Q: What does HSE06-D3//r2SCAN+rVV10 give for OH adsorbed on hydroxylated α-quartz SiO₂(0001) with 9.7 geminal OH groups per nm² (associative (non-dissociative) adsorption at 0.70 nm⁻²) (remark: the same calculation in r2SCAN+rVV10 missed its lab check)?
A: The adsorption energy, defined as E(adsorbate/surface) − E(surface) − E(free adsorbate) is -0.41 eV.

Task: estimate the PBEsol on r2SCAN geometries result for the model's only Ti atom bonded to three Al and two C in the electrode in a stack of amorphous HfO2 between Ti3AlC(001) electrodes (remark: atoms' shifts narrowly missed their lab check; one small model of the interface; the stack's own moments are left out).
Answer: initial-state Ti 2p binding energy minus its mean value inside the electrode -0.17 eV

Task: estimate the r2SCAN with half a core hole result for an O atom (neighbours Ga at 1.87 Å (which has 4 O), Zn at 1.92 Å (3 O), Zn at 1.95 Å (4 O), Zn at 2.14 Å (4 O)) in amorphous mixed oxide of indium, gallium and zinc in the atomic proportions 1:3:6 (quenched structure 2, no defects, broadening of 1 eV, energy axis shifted so the ZnO peak matches experiment) (remark: not checked against measurements; a learned potential made the glass).
Answer: oxygen K-edge photoabsorption cross section at peak 1 of 3 1.21 Mb, O K-edge absorption cross section at the 2nd of 3 peaks 0.83 Mb and photoabsorption cross-section σ at the 3rd of 3 O K-edge peaks 0.59 Mb

Q: What does RPBE//r2SCAN+rVV10 give for the reaction Hf* + 4 Cl* + 4 C2H6(g) → Hf vacancy + Hf(C2H5)4(g) + 4 HCl(g) at a top Hf atom (originally bonded to 4 O and 3 Cl) on chlorinated monoclinic HfO₂(1̄11) surface at a Cl coverage of 9.2 nm⁻² (1.31 nm² slab cell) (remark: r2SCAN+rVV10 missed its lab check on which materials etch; includes the strain of a crowded layer; may include a rearrangement of the surface)?
A: The total reaction energy per atom removed is 6.81 eV.

Task: estimate the ωB97M(2)//PBE0-D3(BJ) result for the gas-phase reaction Sr(OtBu)2 → Sr(OtBu) + OtBu (remark: not checked against measurements).
Answer: bond dissociation enthalpy, ΔH_298 381.4 kJ/mol

Task: estimate the r2SCAN+rVV10 result for AlCl₃ on the (101) face of fluorinated anatase TiO₂ with 5.2 terminal F and 5.2 bridging F per nm² (associative (non-dissociative) adsorption at 0.86 nm⁻²).
Answer: Q_Bader(adsorbate), net 0.06 e and vacuum energy level shift on adsorption 0.99 eV

Q: What does HSE06 on r2SCAN geometries give for an In atom (neighbours O at 2.13, 2.16, 2.16, 2.17, 2.25 and 2.27 Å; nearest metal Zn at 3.00 Å; 2.47 Å from the defect) at interstitial H (charge +1; as a hydroxyl; nearest metals Zn at 2.3 Å, Ga at 2.4 Å, In at 2.5 Å, In at 2.8 Å and Zn at 3.0 Å) in amorphous InGaZnO4 (cooled at 3 K/ps) (remark: such values missed their lab check, which had only other elements; a learned potential made the glass; includes a lasting rearrangement of the glass)?
A: The ¹¹⁵In quadrupole coupling C_Q (eQV_zz/h) is -147 MHz and the η_Q is 0.51.

Q: What does hybrid DFT (HSE06) give for a regular C-C bond with added H near the interface of SiO2 on the polar faces of 4H-SiC (model 4) (1.1 Å from the SiO₂/4H-SiC(0001) Si-face interface (interface 1), on the 4H-SiC side) (remark: one site in one model; the passivant doesn't stay bonded at the defect; not checked against measurements)?
A: The E_bind(H) (isolated-atom reference, exothermic positive, E_F at midgap of 4H-SiC) is 1.55 eV.

Task: estimate the HSE06 band edges on the r2SCAN+rVV10 line-up result for the TiN/Al₀.₆₇Sc₀.₃₃N/TiN stack in short circuit ((0001)-oriented wurtzite film, Ti-terminated (111) electrodes) (8 cation planes thick, ordered alloy with zigzag chains of the rarer cation, at +2% biaxial strain, rock-salt TiN strained to fit the film, abrupt single-domain model) (remark: this method missed its lab check).
Answer: electron Schottky barrier height with polarization pointing away from the interface 0.78 eV, electron barrier height for polarization directed toward the interface 1.83 eV, hole injection barrier at the electrode from which the polarization points away 3.13 eV and depth of the valence-band maximum below the electrode Fermi level (P toward the interface) 2.08 eV

Task: estimate the harmonic transition-state theory on rev-vdW-DF2 result for the reaction Ta(CH3)Br4* → TaBr4* + CH3* on Al-terminated Al3Ta(110) (remark: this method missed its lab check on barriers).
Answer: decadic logarithm of the forward rate coefficient in s⁻¹ at 200 °C 9.3, decadic logarithm of the forward rate coefficient in s⁻¹ at 300 °C 9.9, decadic logarithm of the forward rate coefficient in s⁻¹ at 400 °C 10.2 and log10 of the reverse rate constant in s⁻¹ at 300 °C, per site at unit coverages 0.5

Q: What does r2SCAN+rVV10 give for a wurtzite Al₀.₆₇Sc₀.₃₃N(0001) film sandwiched between two Al(111) electrodes under short-circuit boundary conditions (8 cation planes thick, ordered alloy with zigzag chains of the rarer cation, fcc Al strained to fit the film, abrupt single-domain model, with 1 N removed and 1 O added for each outermost cation at its top interface, polarized away from the top interface, planes counted from the interface that the polarization points away from) (remark: not checked against measurements)?
A: The out-of-plane polar displacement of cations relative to anions in cation layer 2 is 0.53 angstrom, the out-of-plane polar displacement of cations relative to anions in cation layer 3 is 0.53 angstrom, the out-of-plane polar displacement of cations relative to anions in cation layer 4 is 0.52 angstrom, the out-of-plane polar displacement of cations relative to anions in cation layer 5 is 0.52 angstrom, the out-of-plane polar displacement of cations relative to anions in cation layer 6 is 0.51 angstrom and the out-of-plane polar displacement of cations relative to anions in cation layer 7 is 0.51 angstrom.

Q: What does HSE06 (relaxed in HSE06) give for an interstitial O2 molecule in amorphous Ga-Zn oxide (Ga:Zn = 2:1) (at a site beside a void where it rests at charge 0 as a triplet O2 molecule, with O bonded to Zn at 2.34 Å, Zn at 2.48 Å, and O bonded to Zn at 2.37 Å) (remark: a learned potential made the glass; not checked against measurements, and a related check on crystals missed; one site in one model; includes a lasting rearrangement of the glass)?
A: The correlation energy U including structural relaxation is 0.79 eV.

Task: estimate the r2SCAN on HSE06 geometries result for a vacancy of Ga in wurtzite GaN in P63mc (charge -2, spin 1/2, about Cs symmetry, nucleus: Ga with 4 N at 1.92 to 1.96 Å, 1.92 Å from the atom with the most spin, mean of 2 alike).
Answer: ⁶⁹Ga quadrupolar coupling constant C_Q 13.7 MHz and integrated spin magnetization in the atom's Voronoi volume -0.006 electrons

Q: What does r2SCAN-D4//ωB97X-D3(BJ) give for the gas-phase ion-pair dissociation e⁻ + FeCl₂(CO)₂ → FeCl(CO)₂⁺ + Cl⁻ + e⁻ (remark: not checked against measurements)?
A: The thermochemical threshold E_th(0 K) is 7.79 eV.

Q: What does DFT (r2SCAN) give for an O atom (bonded to 1 In, 1 Ga and 1 Zn at 1.83 to 2.11 Å) in amorphous mixed oxide of indium, gallium and zinc in the atomic proportions 1:1:2 (pristine structure from quench run 2) (remark: such values missed their lab check; a learned potential made the glass)?
A: The ¹⁷O quadrupolar coupling constant C_Q is 5.86 MHz and the η_Q is 0.35.

Q: What does hybrid DFT (HSE06) give for Sn_Ge in diamond-cubic Ge in #227 (lowest-energy configuration for each charge state)?
A: The one third of the trace of the isotropic elastic dipole tensor, Tr(P)/3, in the 0 charge state (positive if the defect expands the lattice) is 4.8 eV.